crystal	system	theory	remark	result
GaN(0001) surface with 3/4 of the topmost Ga atoms terminated by OH and the remaining 1/4 by H2O	N atom (in C6H8N, which has no bond to the surface; bonded to 3 H and C; donating 3 H bonds to O) of reacted aniline (turned into C6H8N (with H from the slab, with no bond to the surface)), adsorption density 0.95 nm⁻²	PBEsol ΔSCF on r2SCAN+rVV10 geometries	its lab check passed, but had no case like this; the slab has an unscreened polarization field; the surface is metastable, as it has a lower form; the slab's own field lowers the top's lines by roughly 0.2 eV against the substrate's; other products may be lower	EB(N 1s) (adsorbate-free surface E_vac = 0, calibrated to one experimental line) 405.39 eV; ΔEB(N 1s) relative to the substrate line 3.02 eV
α-cristobalite SiO2(101) surface with 4.9 single silanol groups per nm²	band of the symmetric Si-C stretch of CH3 bonded to Si (mixed with the symmetric Si-O stretch of O bonded to two Si; one mode per cell) at the reacting site before the step O-SiMe3* + Al2Me6 → O-Al2Me5* + SiMe4 (earlier: SiMe3(NMe2) binds at O-H and loses NMe2 as HNMe2), slab model with a cell area of 1.6 nm²	rev-vdW-DF2	-	average length of the stretching bonds 1.871 Å
two MoSSe layers sliding from AbA BcB to AbA CaC stacking, the top one S-Mo-Se and the bottom one Se-Mo-S from below	ε_biaxial = +4%, registry given bottom first, anions in caps	r2SCAN+rVV10	not checked against measurements	unit-cell parameter frozen at the single-layer value for the imposed strain 3.365 Å; absolute electrostatic potential step across an isolated MoSSe layer on this lattice 0.704 V; change in electrostatic potential difference across the slab (vacuum above minus vacuum below) 150.8 mV; switchable out-of-plane polarization P_2D (half the absolute change in dipole per area) 0.667 pC/m; binding energy between the layers 20.84 meV Å⁻²; sliding barrier ΔE 18.15 meV per unit cell
V_O–F complex near the a-Al2O3/a-SiO2 interface	1.2 Å from interface 2 on the amorphous Al2O3 side	hybrid DFT (HSE06)	one site in one model	spin-only total magnetic moment of the supercell, charge state +1 0.00 Bohr magnetons; shortest bond length of the F atom, to Si, charge state +1 1.594 Å; atomic charge of F in the intrinsic atomic orbital basis, charge state +1 -0.50 e
amorphous ZrO2	one triplet O2 molecule, at one cell's lowest site, centred 1.36 Å from the nearest atom of the undisturbed glass, closest contact O to Zr 2.32 Å, at rest	r2SCAN+rVV10	a learned potential made the glass; bonds of the glass change; the search can miss sites where the gas takes an electron or reacts; the gas is partly an ion, which semilocal DFT favours; some of the gas's spin passes to the glass	largest harmonic wavenumber of the guest species with the host immobilized 1190 cm^-1; 2nd highest harmonic eigenfrequency of the guest with the glass immobilised 470 cm^-1; harmonic wavenumber ν̃ of the 3rd highest guest mode in a rigid glass matrix 320 cm^-1; harmonic wavenumber ν̃ of the 4th highest guest mode in a rigid glass matrix 270 cm^-1; harmonic wavenumber ν̃ of the 5th highest guest mode in a rigid glass matrix 220 cm^-1; harmonic wavenumber ν̃ of the 6th highest guest mode in a rigid glass matrix 200 cm^-1
4H-carborundum	Mg_Si-Mg_Si, on two quasi-cubic Si lattice sites, total spin moment 2 μB in the -2 charge state and 1 μB in the -3 charge state	DFT (r2SCAN)	the spin is unsure; the pair isn't bound at some charges; such values missed their lab check	structural relaxation energy of the q = -2 state from the atomic positions of the q = -3 state 0.15 eV; S (q = -2, from the q = -3 geometry) 1.9; effective phonon energy ħΩ in charge state -2, along the -2/-3 configuration coordinate 52 meV; structural relaxation energy of the q = -3 state from the atomic positions of the q = -2 state 0.17 eV; S (q = -3, from the q = -2 geometry) 2.2; effective phonon energy ħΩ in charge state -3, along the -2/-3 configuration coordinate 58 meV
a single Zn adatom at a B step (with a triangular microfacet) of Hf(0001)	-	transition-state theory on PBEsol	the same calculation in r2SCAN+rVV10 missed its lab check on barriers	rate constant k(25 °C) per path for hops along the step's lower edge 460000 s⁻¹; rate constant k(100 °C) per path for hops along the step's lower edge 9.9e+06 s⁻¹; rate constant k(250 °C) per path for hops along the step's lower edge 3.2e+08 s⁻¹; rate constant k(400 °C) per path for hops along the step's lower edge 2.2e+09 s⁻¹
Ge(111), with one H on each top Ge atom, after adsorbing 21.7 O per nm²	1.25 nm² cell	r2SCAN+rVV10	a rebuilt layer, which a real surface needn't reach; from a provisional projection	ICOHP_avg,before of retained Ge–Ge back bonds for surface Ge that ends up bonded to 3 added O -5.31 eV; mean ICOHP of the intact Ge–Ge back bonds after modification, for surface Ge bonded to 3 added O -5.62 eV